At the r2SCAN level, V substituting for Zr in K2Li2ZrTe4 (C222) (1 in 4) shows a net spin magnetic moment per cell of 1 μ_B and a maximum spin magnetic moment on a single atom of 1.270 μ_B.
According to BEEF-vdW, a neutral Zr vacancy (site 4 of 4) in Hf2Zr4TiN7 (Cm) (42-atom cell) has an average DOS within approximately ±0.4 eV of the Fermi level of 0.325 states/eV per atom.
According to LDA, trigonal PbGeTeO6 (P312, no. 149) has an effective mass of electrons of 0.39 m_0.
According to HSE06, the (10-10) hexagonal Mg2RhSi surface (P63/mmc, no. 194) (3.6 Å film) (remark: doubtful) has a work function φ of 2.8 eV.
According to r²SCAN+rVV10, Cr substituting for Al in TaCo2Al (Fm-3m) (1 in 8) has an average DOS within approximately ±0.4 eV of the Fermi level of 0.262 states/eV per atom, a spin polarization P close to the Fermi level of 96.84 %, a net spin magnetic moment per cell of 19 μ_B and a maximum spin magnetic moment on a single atom of 2.725 μ_B.
According to PBEsol, a slab model of the (10-11) surface of Ta5Nb2Ni6 (about 8 Å thick (on the ordered crystal's own axes), with Ti for the outermost Nb) has a magnetization M of 0.0 μ_B/atom.
According to HSE06, cubic V2MoMn (F-43m, no. 216) has an average DOS within approximately ±0.2 eV of the Fermi level of 0.554 states/eV per atom and an average electron speed at the Fermi level of 5.375 10⁵ m/s.
At the r2SCAN level, W replacing Mo (next to 4 S and 2 Te) in a sheet of Mo2S3Te (1 in 12) shows a cell length a of 3.275 Å, a lattice parameter b of 5.637 Å, a height difference Δz between the highest and lowest atoms of 3.479 Å, an avg. dopant–NN distance (6 neighbors) of 2.507 Å and a relative change in area per atom of 0.023 %.
According to HSE06, cubic SrLaAuGe (F-43m, no. 216) has an average DOS within approximately ±0.2 eV of the Fermi level of 0.115 states/eV per atom.
At the r²SCAN+rVV10 level, the (010) orthorhombic Ni3Cu2Ga surface (Cmmm, no. 65) (10.9 Å film) shows a surface energy per unit area of 2.5 J m⁻².
At the HSE06 level, Cd replacing Ca in tetragonal Ca2RhAgN (P4/mmm, no. 123) (1 in 12) shows an average DOS within approximately ±0.4 eV of the Fermi level of 0.308 states/eV per atom.
According to LDA, As replacing Se (site 2 of 3) in monoclinic BaSrGeSe4 (P21/m, no. 11) (1 in 16) (remark: doubtful: the moment doesn't fit the electron count, so bands are partly filled on this k-mesh) has a net spin magnetic moment per cell of 0.845 μ_B and a maximum spin magnetic moment on a single atom of 0.202 μ_B.
At the PBEsol level, a slab model of the (110) surface of Ti3W2Zn (about 9 Å thick) shows a cell length a of 4.492 Å, a lattice parameter b of 9.193 Å, an average nearest-neighbor distance of 2.639 Å and a height difference Δz between the highest and lowest atoms of 6.748 Å.
At the PET-OMat-S (machine-learned potential) level, Sn replacing In (site 7 of 7) in trigonal In7GaP6As2 (P3m1, no. 156) (1 in 21) shows a ΔE_sub of 0.6 eV.
At the PBEsol+D3(BJ) level, a neutral Se-site vacancy (site 2 of 6) in trigonal Ga2Al2TeSe3 (P3m1, no. 156) (48-atom cell, from the pure elements) (remark: doubtful: it includes the strain energy of another functional's geometry) shows a defect formation energy of 3.1 eV.
At the EAM (force field) level, monoclinic Co2NiPd5 (P2/m, no. 10) shows an atomic volume of 14 Å^3/atom.